First-principles data

According to ωB97M-V//r²SCAN+rVV10, HCl on a Si(100)-(2×1) slab whose dimer atoms each carry one H (molecular adsorption, coverage 0.85 nm⁻²) (remark: not checked against measurements) has a ΔE_ads (negative means binding) of -0.19 eV.

According to rev-vdW-DF2//r²SCAN+rVV10, fluorinated m-HfO2(-111) (18.3 F/nm²) with adsorbed SO2 (molecular adsorption, coverage 0.76 nm⁻²) (remark: not checked against measurements; the surface is metastable, as it has a lower form; a bond of the surface opens) has a ΔE_ads (negative means binding) of -0.50 eV.

According to RPBE-D3//r²SCAN+rVV10, α-cristobalite SiO2(101) with 4.9 Si-CH3 per nm² and adsorbed H2 (molecular adsorption, coverage 0.61 nm⁻²) (remark: not checked against measurements) has a ΔE_ads (negative means binding) of -0.09 eV.

At the ωB97M-V//r²SCAN+rVV10 level, TiI4(ads) on bare α-phase Al2O3(0001) (molecular adsorption, coverage 0.73 nm⁻²) (remark: not checked against measurements; partly dissociated, with a bond stretched by over 18%; at best metastable, as a reacted form is lower in r2SCAN+rVV10) shows a ΔE_ads (negative means binding) of -3.31 eV.

According to rev-vdW-DF2, cyclo[CH(CH(CH3)2)CH2CH2CH(CH3)CH2CH2] adsorbed on Ru(10-15) (remark: this method missed its lab check) has a binding energy to the surface (negative if bound) of -1.31 eV and an energy of formation from CH4(g) and H2(g) of 4.92 eV.

At the rev-vdW-DF2 level, SiCl4 on p(2×1)-O/Mo(110), 0.5 ML O in threefold hollows (molecular adsorption, coverage 0.89 nm⁻²) (remark: not checked against measurements; at best metastable, as a reacted form is lower in r2SCAN+rVV10) shows a ΔE_ads (negative means binding) of -0.44 eV.